{"formula": "tetragonal SrCuSF", "sg": "P4/nmm, #129", "case": "selenium substitutional on fluorine (Se_F), 1/8 substitution", "xc": "SCAN+rVV10", "remark": "doubtful", "total spin moment ms of the cell [μ_B]": 0.915, "largest on-site spin moment [μ_B]": 0.108}